Relaxed structures from a DFT study of N on S's site at the S core of the 30° Shockley partial in ZnS (F-43m)

They can include metastable forms and reference structures, such as a clean host or a free molecule. Learned potentials proposed many of the starting structures, and made any amorphous part.

The defect in the dipole's cell (NS287Zn288, net moment 1 μB), relaxed in r2SCAN:
576
Lattice="20.4859 -18.6917 0.9476 19.2474 18.6917 -1.1336 0 0 15.2456" pbc="T T T"
Zn 12.67 9.675 -0.467
Zn 25.922 9.823 -0.526
S 12.695 12.034 -0.465
S 25.943 12.123 -0.482
S 21.558 5.84 -0.366
Zn 17.095 6.565 -0.368
Zn 23.737 6.658 -0.425
S 17.097 8.91 -0.402
S 23.731 8.975 -0.443
Zn 19.3 9.703 -0.396
S 19.317 12.039 -0.378
Zn 14.916 12.795 -0.392
Zn 21.526 12.84 -0.405
Zn 21.612 3.514 -0.281
S 21.562 15.17 -0.341
Zn 17.192 15.932 -0.306
S 17.471 -0.41 -0.057
S 24.026 -0.401 -0.076
Zn 12.945 0.273 -0.056
Zn 19.625 0.388 -0.086
Zn 26.153 0.445 -0.107
S 22.006 -3.502 0.095
Zn 17.556 -2.738 0.106
Zn 24.197 -2.739 0.113
S 15.394 -3.534 0.193
S 28.752 -3.443 0.217
Zn 15.433 -5.849 0.264
Zn 28.738 -5.83 0.303
S 13.268 -6.671 0.388
Zn 10.695 -2.939 0.507
Zn 30.994 -2.778 0.537
Zn 8.842 -5.474 0.579
N 8.844 -3.542 0.615
S 35.449 -3.548 0.623
Zn 4.54 -2.739 0.744
S 10.993 -0.628 0.739
S 4.59 -0.39 0.847
S 31.181 -0.4 0.807
S 37.779 -0.416 0.751
Zn 8.957 0.394 0.835
Zn 35.612 0.38 0.8
Zn 2.434 0.403 0.907
S 35.747 2.709 0.983
Zn 4.835 3.503 1.081
Zn 31.467 3.608 1.113
S 9.292 2.713 1.158
S 31.442 5.9 1.183
Zn 7.111 6.604 1.23
Zn 29.255 0.63 1.315
S 29.253 2.874 1.346
Zn 11.556 3.363 1.423
S 11.555 5.751 1.394
Zn 27.018 6.703 1.353
S 13.776 8.897 1.445
S 27.008 9 1.367
Zn 24.821 12.884 1.41
S 18.237 5.818 1.543
S 24.852 5.862 1.477
Zn 13.761 6.537 1.483
Zn 20.429 6.609 1.536
S 20.415 8.938 1.507
Zn 15.985 9.676 1.499
Zn 22.612 9.743 1.464
S 16.011 12.024 1.514
S 22.617 12.064 1.493
Zn 18.224 12.812 1.531
S 16.112 2.695 1.592
S 22.735 2.72 1.633
Zn 18.295 3.483 1.625
Zn 24.884 3.551 1.554
S 18.27 15.152 1.595
Zn 20.49 15.953 1.573
S 20.741 -0.4 1.837
S 27.325 -0.383 1.828
Zn 16.342 0.363 1.828
Zn 22.9 0.398 1.815
S 14.208 -0.437 1.875
S 23.085 -15.949 2.018
S 18.689 -3.511 2.019
S 25.357 -3.486 2.038
Zn 20.869 -2.733 1.991
Zn 18.71 -15.176 2.056
S 18.761 -12.845 2.13
S 25.373 -12.837 2.106
Zn 20.969 -12.056 2.096
S 20.985 -9.719 2.122
Zn 23.19 -8.946 2.121
S 23.185 -6.601 2.092
Zn 18.742 -5.839 2.1
Zn 25.388 -5.841 2.124
Zn 14.229 -2.759 2.078
Zn 27.565 -2.751 2.085
Zn 14.409 -12.044 2.217
S 27.619 -9.727 2.181
Zn 16.581 -8.942 2.177
S 16.558 -6.624 2.168
S 29.851 -6.61 2.226
Zn 7.988 -2.848 2.227
S 14.391 -9.74 2.264
Zn 29.837 -8.983 2.272
Zn 12.144 -5.921 2.309
S 12.109 -3.643 2.282
Zn 9.951 -8.885 2.377
S 9.921 -6.592 2.404
Zn 32.078 -5.887 2.384
S 32.116 -3.522 2.446
Zn 34.361 -2.775 2.532
S 5.657 -3.501 2.606
S 7.835 -0.461 2.672
S 34.487 -0.425 2.696
Zn 32.358 0.429 2.736
Zn 38.886 0.388 2.668
S 1.322 -0.396 2.804
Zn 5.718 0.372 2.757
Zn 34.698 3.523 2.9
S 5.931 2.726 2.984
S 32.481 2.738 3.002
Zn 8.179 3.459 3.065
S 8.213 5.822 3.141
Zn 30.341 6.697 3.1
S 28.138 5.93 3.248
S 10.455 8.916 3.242
Zn 28.116 3.646 3.265
Zn 10.444 6.543 3.283
Zn 12.67 9.674 3.343
Zn 25.901 9.776 3.282
S 12.695 12.034 3.346
S 25.898 12.078 3.318
S 12.76 2.659 3.375
S 14.907 5.798 3.402
S 21.552 5.833 3.445
Zn 17.107 6.578 3.442
Zn 23.731 6.643 3.386
S 17.101 8.919 3.409
S 23.713 8.958 3.368
Zn 19.305 9.709 3.413
S 19.321 12.044 3.433
Zn 14.916 12.795 3.419
Zn 21.529 12.846 3.401
S 19.437 2.712 3.546
S 26.006 2.748 3.465
Zn 14.954 3.451 3.474
Zn 21.609 3.509 3.53
S 21.583 15.175 3.461
Zn 17.191 15.932 3.507
S 24.026 -0.4 3.739
Zn 13.076 0.341 3.75
Zn 19.616 0.386 3.728
Zn 26.153 0.444 3.706
S 11.009 -0.586 3.825
S 17.457 -0.406 3.756
Zn 21.998 -15.171 3.926
S 22.006 -3.502 3.91
Zn 17.55 -2.735 3.914
Zn 24.197 -2.739 3.926
S 19.78 -15.967 3.955
S 22.06 -12.832 3.999
Zn 17.68 -12.054 4.044
Zn 24.277 -12.06 4.009
S 24.301 -9.711 4.029
Zn 19.878 -8.944 4.031
S 19.861 -6.611 4.009
S 26.524 -6.588 4.041
Zn 22.056 -5.84 3.992
S 15.38 -3.523 3.994
S 28.753 -3.443 4.029
S 15.476 -12.851 4.115
S 17.68 -9.728 4.079
Zn 26.514 -8.949 4.078
Zn 15.435 -5.84 4.074
Zn 28.738 -5.83 4.114
Zn 13.282 -8.968 4.181
S 13.268 -6.67 4.206
Zn 11.039 -2.847 4.201
S 11.065 -9.695 4.273
Zn 8.865 -5.832 4.346
Zn 30.994 -2.777 4.349
S 8.825 -3.535 4.36
S 35.449 -3.548 4.436
Zn 4.57 -2.726 4.508
S 31.182 -0.399 4.62
S 37.778 -0.416 4.568
Zn 9.029 0.316 4.587
Zn 35.612 0.381 4.614
S 4.587 -0.386 4.653
Zn 2.429 0.402 4.716
S 35.746 2.709 4.796
Zn 4.832 3.509 4.883
Zn 31.467 3.612 4.924
S 9.316 2.663 4.965
S 31.439 5.905 4.993
Zn 7.112 6.603 5.038
Zn 29.256 0.632 5.127
S 29.253 2.875 5.158
Zn 11.565 3.366 5.236
S 11.557 5.754 5.205
Zn 27.018 6.696 5.166
S 27.009 8.995 5.179
Zn 24.821 12.867 5.231
S 24.85 5.859 5.29
Zn 13.763 6.541 5.295
Zn 20.431 6.609 5.348
S 13.777 8.901 5.257
S 20.413 8.938 5.319
Zn 15.987 9.68 5.311
Zn 22.609 9.741 5.278
S 16.014 12.027 5.325
S 22.615 12.063 5.303
Zn 18.227 12.815 5.342
S 16.116 2.705 5.407
S 22.732 2.718 5.446
Zn 18.3 3.486 5.439
Zn 24.882 3.547 5.366
S 18.24 5.82 5.356
S 18.28 15.154 5.404
Zn 20.503 15.955 5.376
S 27.326 -0.383 5.64
Zn 16.324 0.374 5.64
Zn 22.893 0.396 5.628
S 14.174 -0.413 5.698
S 20.731 -0.4 5.651
S 23.084 -15.949 5.827
S 18.679 -3.506 5.832
Zn 20.862 -2.733 5.803
Zn 18.709 -15.176 5.869
S 18.761 -12.845 5.943
S 25.373 -12.833 5.914
Zn 20.969 -12.055 5.909
S 20.985 -9.718 5.935
Zn 23.19 -8.945 5.933
S 23.185 -6.601 5.904
Zn 18.738 -5.835 5.913
Zn 25.388 -5.841 5.936
S 25.357 -3.486 5.851
Zn 27.566 -2.751 5.897
Zn 14.26 -2.738 5.898
Zn 14.406 -12.037 6.032
S 27.62 -9.728 5.991
Zn 16.578 -8.936 5.989
S 16.551 -6.615 5.982
S 29.852 -6.61 6.037
S 14.385 -9.73 6.084
Zn 29.838 -8.983 6.082
Zn 12.154 -5.881 6.11
S 12.124 -3.588 6.11
Zn 9.965 -8.924 6.201
Zn 32.079 -5.887 6.195
S 9.947 -6.624 6.252
S 32.117 -3.522 6.257
Zn 34.361 -2.774 6.345
Zn 7.813 -2.712 6.311
S 5.596 -3.506 6.431
S 7.854 -0.385 6.476
S 34.486 -0.425 6.509
Zn 32.358 0.432 6.548
Zn 38.893 0.387 6.482
S 1.333 -0.395 6.622
Zn 5.712 0.4 6.551
Zn 34.698 3.525 6.712
S 5.93 2.742 6.789
S 32.48 2.742 6.814
Zn 8.19 3.449 6.855
S 8.217 5.817 6.944
Zn 30.345 6.692 6.917
Zn 28.115 3.646 7.077
S 28.139 5.93 7.061
Zn 10.444 6.548 7.091
S 10.456 8.92 7.053
Zn 25.902 9.769 7.096
S 25.894 12.076 7.134
S 12.76 2.676 7.19
S 14.908 5.805 7.214
Zn 23.731 6.641 7.198
S 17.102 8.921 7.221
S 23.713 8.958 7.18
Zn 12.671 9.676 7.155
Zn 19.305 9.71 7.226
S 12.697 12.036 7.158
S 19.322 12.045 7.245
Zn 14.918 12.797 7.231
Zn 21.53 12.844 7.217
S 26.006 2.748 7.278
Zn 14.953 3.458 7.289
Zn 21.608 3.507 7.343
S 21.551 5.833 7.257
Zn 17.109 6.58 7.255
S 21.572 15.175 7.279
Zn 17.2 15.932 7.319
S 19.435 2.713 7.361
S 24.024 -0.401 7.55
Zn 19.6 0.385 7.541
Zn 26.152 0.444 7.517
S 10.965 -0.545 7.615
S 17.433 -0.4 7.572
Zn 13.012 0.353 7.586
Zn 22 -15.172 7.737
S 22.002 -3.502 7.72
Zn 17.55 -2.729 7.732
Zn 24.194 -2.739 7.737
S 19.784 -15.968 7.766
S 22.062 -12.833 7.81
Zn 24.278 -12.059 7.819
S 24.303 -9.711 7.84
Zn 19.878 -8.943 7.842
S 19.86 -6.61 7.82
Zn 22.055 -5.841 7.803
S 15.375 -3.509 7.822
S 28.753 -3.443 7.84
S 15.475 -12.847 7.927
Zn 17.679 -12.052 7.856
S 17.679 -9.726 7.889
Zn 26.516 -8.949 7.888
S 26.526 -6.588 7.852
Zn 15.431 -5.83 7.89
Zn 28.739 -5.83 7.925
Zn 13.278 -8.938 7.997
S 13.252 -6.632 8.025
Zn 11.021 -2.754 8.041
S 11.072 -9.7 8.1
Zn 8.852 -5.836 8.176
S 8.827 -3.534 8.239
S 35.455 -3.546 8.247
Zn 30.994 -2.777 8.16
Zn 4.542 -2.715 8.356
S 31.181 -0.398 8.43
S 37.783 -0.416 8.38
Zn 9.075 0.363 8.437
Zn 35.616 0.38 8.425
S 4.619 -0.376 8.469
Zn 2.449 0.402 8.532
S 35.749 2.709 8.606
Zn 4.834 3.514 8.695
Zn 31.467 3.615 8.738
S 9.309 2.702 8.784
S 31.44 5.908 8.812
Zn 7.115 6.604 8.841
Zn 29.256 0.634 8.939
S 29.253 2.877 8.971
Zn 11.561 3.387 9.044
S 11.557 5.769 9.017
Zn 27.018 6.699 8.98
S 27.01 8.998 8.993
S 24.851 5.86 9.101
Zn 13.766 6.545 9.109
S 13.779 8.905 9.07
S 20.414 8.939 9.131
Zn 15.988 9.681 9.124
Zn 22.61 9.742 9.093
S 16.016 12.029 9.137
S 22.618 12.065 9.117
Zn 24.824 12.87 9.06
S 16.108 2.704 9.222
Zn 24.882 3.548 9.178
S 18.238 5.819 9.168
Zn 20.429 6.609 9.161
Zn 18.23 12.816 9.156
S 18.283 15.155 9.219
Zn 20.507 15.955 9.203
S 22.732 2.718 9.258
Zn 18.295 3.484 9.254
Zn 22.89 0.396 9.438
S 14.14 -0.41 9.526
S 20.728 -0.401 9.458
S 27.327 -0.382 9.451
Zn 16.298 0.373 9.467
S 23.089 -15.949 9.638
S 18.677 -3.506 9.646
Zn 20.86 -2.733 9.615
Zn 18.712 -15.177 9.68
S 25.375 -12.83 9.725
Zn 20.972 -12.056 9.72
S 20.987 -9.719 9.744
Zn 23.192 -8.946 9.744
S 23.186 -6.602 9.714
Zn 18.737 -5.835 9.724
Zn 25.389 -5.841 9.746
S 25.358 -3.486 9.66
Zn 27.566 -2.751 9.707
Zn 14.244 -2.733 9.732
S 18.764 -12.846 9.752
Zn 14.405 -12.029 9.842
S 27.621 -9.727 9.799
Zn 16.578 -8.933 9.801
S 16.549 -6.613 9.792
S 29.853 -6.609 9.848
S 14.383 -9.721 9.892
Zn 29.839 -8.982 9.894
Zn 12.139 -5.837 9.941
Zn 9.967 -8.917 10.024
Zn 32.08 -5.886 10.006
S 12.088 -3.535 9.956
S 9.943 -6.616 10.074
S 32.118 -3.521 10.068
Zn 34.362 -2.775 10.154
Zn 7.822 -2.723 10.213
S 5.6 -3.501 10.255
S 7.906 -0.386 10.305
S 34.487 -0.425 10.318
Zn 38.901 0.387 10.293
S 1.343 -0.394 10.433
Zn 5.747 0.401 10.379
Zn 32.358 0.43 10.358
Zn 34.699 3.524 10.521
S 5.931 2.744 10.6
S 32.482 2.739 10.624
Zn 8.18 3.476 10.673
Zn 30.342 6.706 10.735
S 8.214 5.835 10.757
Zn 28.116 3.651 10.889
S 28.139 5.935 10.875
Zn 10.445 6.551 10.909
S 10.456 8.922 10.867
Zn 25.903 9.779 10.912
S 12.738 2.668 10.996
S 14.903 5.796 11.027
Zn 23.73 6.643 11.011
S 17.102 8.918 11.033
S 23.714 8.959 10.992
Zn 12.671 9.676 10.969
Zn 19.306 9.71 11.04
S 12.696 12.036 10.97
S 25.898 12.081 10.954
Zn 14.918 12.796 11.043
Zn 21.534 12.848 11.034
S 26.007 2.75 11.089
Zn 14.938 3.445 11.104
S 21.551 5.833 11.069
Zn 17.104 6.576 11.067
S 19.325 12.045 11.057
S 21.591 15.179 11.098
Zn 17.194 15.932 11.129
S 19.433 2.711 11.173
Zn 21.606 3.507 11.155
Zn 19.6 0.383 11.349
Zn 26.152 0.446 11.327
S 17.436 -0.404 11.379
S 24.026 -0.4 11.358
Zn 12.959 0.341 11.388
Zn 22.004 -15.174 11.55
S 22.006 -3.503 11.529
Zn 17.537 -2.733 11.546
Zn 24.197 -2.739 11.548
S 19.787 -15.968 11.578
S 22.064 -12.834 11.621
Zn 24.28 -12.06 11.633
S 19.862 -6.612 11.628
Zn 22.057 -5.841 11.613
S 15.364 -3.514 11.643
S 15.478 -12.849 11.732
Zn 17.681 -12.054 11.664
S 17.682 -9.728 11.696
S 24.303 -9.711 11.652
Zn 19.88 -8.944 11.651
Zn 26.516 -8.949 11.698
S 26.526 -6.588 11.662
Zn 15.426 -5.831 11.703
Zn 28.739 -5.83 11.737
S 28.753 -3.443 11.651
Zn 13.273 -8.932 11.806
S 13.247 -6.628 11.833
S 11.066 -9.686 11.926
Zn 11.011 -2.777 11.928
Zn 8.866 -5.827 12.017
Zn 30.995 -2.777 11.971
S 8.822 -3.533 12.125
S 35.451 -3.547 12.058
Zn 4.577 -2.718 12.204
S 11.051 -0.531 12.172
S 31.181 -0.399 12.24
S 37.781 -0.416 12.187
Zn 35.614 0.38 12.234
S 4.634 -0.376 12.284
Zn 2.462 0.399 12.345
Zn 8.998 0.363 12.271
S 35.749 2.709 12.416
Zn 4.837 3.507 12.514
Zn 31.468 3.61 12.547
S 9.278 2.706 12.594
S 31.442 5.902 12.618
Zn 29.255 0.632 12.748
Zn 7.111 6.61 12.658
S 29.253 2.875 12.781
S 11.551 5.751 12.831
Zn 27.019 6.709 12.792
S 27.011 9.006 12.807
Zn 11.539 3.359 12.86
S 24.853 5.864 12.913
Zn 13.758 6.535 12.921
S 13.776 8.896 12.881
S 20.416 8.938 12.944
Zn 15.985 9.676 12.935
Zn 22.613 9.744 12.906
S 16.012 12.024 12.948
S 22.621 12.066 12.93
Zn 24.827 12.883 12.887
S 16.106 2.693 13.032
Zn 24.883 3.552 12.989
S 18.236 5.817 12.98
Zn 20.428 6.608 12.973
Zn 18.226 12.813 12.965
S 18.275 15.153 13.028
Zn 20.497 15.954 13.006
S 22.735 2.72 13.068
Zn 18.29 3.481 13.064
Zn 22.896 0.398 13.246
S 14.18 -0.429 13.344
S 20.736 -0.401 13.264
S 27.326 -0.383 13.261
Zn 16.319 0.36 13.288
S 18.685 -3.51 13.449
Zn 20.865 -2.733 13.422
S 23.091 -15.951 13.451
Zn 18.713 -15.177 13.49
S 25.375 -12.834 13.539
Zn 20.972 -12.056 13.531
S 23.186 -6.602 13.525
Zn 18.74 -5.838 13.532
S 25.358 -3.486 13.472
Zn 27.566 -2.751 13.519
S 18.763 -12.846 13.562
Zn 14.408 -12.038 13.648
S 20.987 -9.719 13.555
S 27.619 -9.723 13.613
Zn 16.581 -8.94 13.608
Zn 23.192 -8.947 13.556
S 16.555 -6.622 13.596
Zn 25.389 -5.842 13.558
Zn 14.213 -2.747 13.564
S 14.389 -9.732 13.69
Zn 29.838 -8.981 13.707
S 29.852 -6.608 13.66
Zn 12.127 -5.859 13.762
Zn 32.079 -5.886 13.818
S 12.076 -3.576 13.84
Zn 9.956 -8.872 13.852
S 9.925 -6.58 13.932
S 32.117 -3.521 13.879
Zn 34.361 -2.775 13.966
S 5.645 -3.497 14.091
S 34.487 -0.425 14.128
Zn 38.894 0.388 14.1
S 1.333 -0.395 14.235
S 7.887 -0.431 14.163
Zn 5.747 0.375 14.218
Zn 32.358 0.429 14.169
Zn 7.963 -2.832 14.283
Zn 34.698 3.522 14.331
S 5.928 2.731 14.419
S 32.481 2.737 14.435
Zn 8.169 3.48 14.489
Zn 30.343 6.693 14.539
S 8.21 5.837 14.572
Zn 28.116 3.647 14.699
S 28.139 5.93 14.684
Zn 10.444 6.547 14.718
S 10.455 8.919 14.678
S 12.721 2.617 14.807
S 14.895 5.776 14.837
S 26.006 2.748 14.899
Zn 14.921 3.419 14.91
S 19.44 2.714 14.981
S 19.784 -15.967 15.389
Zn 22.002 -15.173 15.361
S 22.062 -12.833 15.433
Zn 24.279 -12.062 15.445
S 19.862 -6.612 15.439
Zn 22.056 -5.841 15.425
S 15.477 -12.851 15.543
Zn 17.68 -12.054 15.476
S 17.681 -9.729 15.508
S 24.302 -9.712 15.464
Zn 19.879 -8.945 15.463
Zn 26.515 -8.95 15.513
S 26.525 -6.588 15.475
Zn 13.284 -8.964 15.611
S 11.073 -9.703 15.722
